* MgHgSn2As4 (space group I-4, #82): r2SCAN length of lattice vector a 6.127 angstrom, unit-cell edge length c 11.96 angstrom
* MgZr4InC2 (space group P-6m2): r2SCAN length of lattice vector a 3.346 angstrom, unit-cell edge length c 15.49 angstrom